- MgZnO2 in P3m1, +3% biaxial strain in the (11-20) plane, other dimensions held: rigid-ion Morse (force field) (remark: without LO-TO splitting) top zone-centre optical mode 593 cm^-1
- HfPtSe$_{4}$ in No. 10: r2SCAN+rVV10 (remark: doubtful: it includes the strain energy of another functional's geometry) formation enthalpy -0.91 eV/atom
- chalcopyrite As$_{2}$CdGe: r2SCAN lattice parameter a 5.984 angstrom, lattice constant c 11.31 angstrom, calculated density 5.494 g cm⁻³, average nearest-neighbour interatomic distance 2.498 angstrom [experimental value: a = 5.942 Å (chalcopyrite, X-ray diffraction), density = 5.6 g/cm³ (chalcopyrite, 298 K, crystalline)]
- AgBiSeTe in No. 160, -1.2% isotropic strain within the (11$\bar{2}$0) plane: PBEsol computed direct band gap 0.820 eV